Simulation summary

At the r2SCAN level, the (100) face of tetragonal Ag$_{2}$TeI$_{4}$ (I4/m) (4.0 Å thin film) shows a work function of 5.84 eV.